Task: estimate the DD-PBE0 on HSE06 geometries result for Mo on In's site next to interstitial F in bixbyite In2O3 (Ia-3) (charge +1, spin 1/2, on the In site with 6 O at a mean 2.19 Å, about C1 symmetry, nucleus: In with 6 O at 2.12 to 2.25 Å, 3.37 Å from the atom with the most spin) (remark: the isotropic part lacks core polarization).
Answer: indium-115 isotropic HFC constant 102 MHz and b(¹¹⁵In) (A∥ = a + 2b) 2.43 MHz